Simulation summary

crystal, symmetry, method, result
Li₄Mn₂V₃Sb₃O₁₆, Cm, r²SCAN+U, Gibbs free energy of OH adsorption -0.54 eV
NiMn₂TiO₆, R3̄, r²SCAN+U, Gibbs free energy of OH adsorption 1.00 eV; OER overpotential 0.93 V; Gibbs free energy change for converting adsorbed OH to adsorbed O 2.16 eV
NiSnO3, R-3, r²SCAN+U, Gibbs free energy of OH adsorption 1.64 eV; OER overpotential 0.98 V; Gibbs free energy change for converting adsorbed OH to adsorbed O 2.21 eV
KMnW₂O₈, P1̄, r²SCAN, Gibbs free energy of OH adsorption 1.25 eV; OER overpotential 0.44 V; Gibbs free energy change for converting adsorbed OH to adsorbed O 1.67 eV; distance of the descriptor ΔG(*O) − ΔG(*OH) from 1.6 eV 0.07 eV
Zn2Fe3RhO8, Cm, r²SCAN+U, Gibbs free energy of OH adsorption -0.23 eV; OER overpotential 0.57 V; Gibbs free energy change for converting adsorbed OH to adsorbed O 1.57 eV
Ag₂Mg₂₉GeO₃₂, Cmmm, r²SCAN, Gibbs free energy of OH adsorption 0.90 eV
CrNbMo₂O₁₀, Pmn2₁, r²SCAN+U, Gibbs free energy of OH adsorption 1.22 eV; OER overpotential 0.71 V; Gibbs free energy change for converting adsorbed OH to adsorbed O 1.08 eV
monoclinic WO3, P21/c, r²SCAN, Gibbs free energy of OH adsorption 2.45 eV; OER overpotential 1.22 V; Gibbs free energy change for converting adsorbed OH to adsorbed O 2.28 eV; distance of the descriptor ΔG(*O) − ΔG(*OH) from 1.6 eV 0.68 eV
La₂CoHfO₆, P2₁/c, r²SCAN+U, Gibbs free energy of OH adsorption -0.04 eV; OER overpotential 0.45 V; Gibbs free energy change for converting adsorbed OH to adsorbed O 1.63 eV; distance of the descriptor ΔG(*O) − ΔG(*OH) from 1.6 eV 0.03 eV
GaCrMo₂O₈, Cmm2, r²SCAN+U, Gibbs free energy of OH adsorption 0.11 eV; OER overpotential 1.48 V; Gibbs free energy change for converting adsorbed OH to adsorbed O 0.71 eV; distance of the descriptor ΔG(*O) − ΔG(*OH) from 1.6 eV 0.89 eV
CoMnO₂, Pna2₁, r²SCAN+U, Gibbs free energy of OH adsorption 0.54 eV